DFT results

At the GGA-PBEsol level, triclinic Ca<sub>4</sub>Bi<sub>4</sub>O<sub>8</sub>IBr<sub>2</sub>Cl (space group P1, no. 1) shows an effective mass of electrons of 0.66 m_0. At the PET-OMat-S (machine-learned potential) level, trigonal Co<sub>2</sub>Pt<sub>3</sub>Ni (space group P-3m1, no. 164) shows a minimum optical phonon frequency ω<sub>min</sub> at the Γ point (imaginary modes negative) of 68.06 cm^-1. According to HSE, a (10-10) slab of hexagonal Sc<sub>2</sub>Ni<sub>3</sub>Si (space group P6<sub>3</sub>/mmc, no. 194) (8.6-Å-thick slab) has a theoretical band gap of 0.00 eV. According to r²SCAN, a neutral P vacancy (next to 6 Ir and 3 Mg) in trigonal MgIrP (space group P31m, no. 157) (27-atom cell, chemical potentials of the pure elements) has an energy of formation of -0.06 eV. At the HSE level, the (001) surface of YNiAu (space group P21/c) (3.4 Å film) shows an electronic density of states near the Fermi level (within about 0.2 eV) of 0.461 states/eV per atom. According to GGA-PBEsol, Pb substituting for Ru (site 2 of 2) in 9R-BaRuO3 (space group R-3m) (1 in 6) has an electronic density of states near the Fermi level (within about 0.4 eV) of 0.627 states/eV per atom. At the r²SCAN level, neutral interstitial Co in cubic NbCoGe (space group F-43m, no. 216) (cell size N<sub>atoms</sub> = 48) shows a displacement d<sub>max</sub> of the most displaced host atom of 0.103 Å. According to HSE12s, a neutral Pt vacancy (site 1 of 3) in Ca2Pt4Zn3Ga (space group P-4m2) (30-atom cell) has an electronic density of states near the Fermi level (within about 0.4 eV) of 0.292 states/eV per atom. At the GGA-PBEsol level, a (0 1 0) slab of orthorhombic Ru<sub>2</sub>Si (space group Pnma, no. 62) (6.0-Å-thick slab) shows a theoretical band gap of 0.00 eV. At the r²SCAN level, a Cd substitutional on Cu (site 2 of 2) in triclinic Tl<sub>3</sub>Cu<sub>3</sub>Ta<sub>2</sub>S<sub>8</sub> (space group P1, no. 1) (site fraction 1/6) shows a total spin moment per cell of 1 μB and a largest atomic spin magnetic moment of 0.112 μB. At the PET-OMAD-S (machine-learned potential) level, a (1 0 0) slab of tetragonal MgHg<sub>4</sub>STe<sub>4</sub> (space group I-4m2, no. 119) (6.8-Å-thick slab) shows an E<sub>surf</sub> of 0.21 J/m2. According to WC, a (11-20) slab of hexagonal ordered ScTe<sub>0.5</sub>Se<sub>0.5</sub> (space group P-6m2, no. 187) (7.7-Å-thick slab) has an electronic density of states near the Fermi level (within about 0.2 eV) of 0.875 states/eV per atom.